{"formula": "a-In-Ga-Zn-O (In:Ga:Zn = 1:1:4) containing an O_i defect", "case": "at a site where it rests at charge 0 as a peroxide ion, with O bonded to Zn at 1.94 Å, Zn at 2.02 Å, Zn at 2.26 Å, and O bonded to In at 2.11 Å, In at 2.19 Å", "xc": "r²SCAN", "remark": "a learned potential made the glass; not checked against measurements, and a related check on crystals missed; one site in one model", "trap level E_t − E_v (0/2-) [eV]": 0.58}
{"formula": "amorphous Al2O3 with 7.2 OH per nm²", "case": "reaction O-[C3H7Cl2Si]* + MoCl5 → O-MoCl4* + [C3H7Cl2Si]Cl at a full inhibitor layer of trichloro(propyl)silane (bound by Si(nPr)Cl3 + H* → SiC3H7Cl2* + HCl; 2.7 per nm²), 1.11 nm² cell", "xc": "r2SCAN+rVV10", "remark": "one patch of a glass that a learned potential made; the slab has a lower form", "Bader charge of the reacting O atom at the transition state [e]": -1.26, "Bader charge of the reacting Si atom at the transition state [e]": 2.91, "Bader charge of the reacting Mo atom at the transition state [e]": 2.19, "Bader charge of the reacting Cl atom at the transition state [e]": -0.67}
{"formula": "Ru(tmm)(CO)3 adsorbed on Al-terminated RuAl(100) precovered with 14.9 Al per nm²", "case": "1.61 nm² cell, tmm: trimethylenemethane", "xc": "RPBE//rev-vdW-DF2", "remark": "the same calculation in rev-vdW-DF2 missed its lab check on clean surfaces; the surface itself rearranges; an adsorbed state may be short-lived; the layer is metastable", "adsorption energy (negative values indicate binding) [eV]": 1.02}
{"formula": "(110) ZnF2", "case": "reaction Zn(C2H5)2* → Zn vacancy + Zn(C2H5)2(g) at a top Zn atom (originally bonded to 5 F), 1.65 nm^2 surface supercell", "xc": "r2SCAN+rVV10", "remark": "not checked against measurements; a state may be metastable", "energy change on desorption of the etch product [eV]": 0.77}
{"formula": "cubic Ni3Si", "sg": "Pm-3m", "case": "Si monovacancy", "xc": "r2SCAN + dilute-defect thermodynamics", "remark": "this method missed its lab check on diffusion in compounds; uses lower magnetic states in which it wasn't relaxed", "effective formation energy at 300 °C in the stoichiometric crystal [eV]": 2.03, "apparent activation energy of defect formation at 300 °C for a 0.2 at.% Ni excess [eV]": 1.29, "apparent activation energy of defect formation at 300 °C for a 0.2 at.% Si excess [eV]": 2.78}
{"formula": "a free-standing (101) film of 6 cation layers cut from tetragonal (P42/nmc) HfO2", "case": "indexed on a 3.6 × 3.6 × 5.2 Å cell, bare, doped with 2 Sc for Hf and 1 O vacancy per 45 Å² cell, dopants in the second cation layer", "xc": "one-shot HSE06 on r2SCAN+rVV10 orbitals and geometries", "remark": "not checked against measurements; the doped film is only metastable; the k-mesh can miss a band edge", "ionization energy of the surface near the dopants [eV]": 6.98, "ionization potential on the side away from the dopants [eV]": 7.90, "depth of the conduction band minimum below the vacuum level of the face near the dopants [eV]": 1.51, "electron affinity (E_vac − E_C), far face [eV]": 2.43, "calculated band gap E_g (counting any surface states) [eV]": 5.47}
{"formula": "0°-aligned MoSe2 bilayer undergoing interlayer slip from AbA-BcB to AbA-CaC stacking", "case": "out-of-plane pressure of 4 GPa, stacking labeled bottom to top, anions in uppercase", "xc": "rev-vdW-DF2", "remark": "not checked against measurements; sensitive to the choice of valence shells", "barrier to relative in-plane translation of the layers [meV per unit cell]": 43.53, "energy barrier per unit area for interlayer sliding [meV Å⁻²]": 4.633, "critical shear stress for interlayer sliding [MPa]": 1223}
{"formula": "interstitial H in a stack of amorphous Al2O3 between Ru(0001) electrodes", "case": "9.0 Å from the electrode's outer plane at interface 2, in the amorphous Al2O3, 10.5×10¹³ per cm²", "xc": "r²SCAN", "remark": "one site in one model", "defect-induced gain in Bader electrons of the electrode": 0.75, "Bader charge of the H atom [e]": 0.63, "d_min of the H atom (bond to O) [Å]": 1}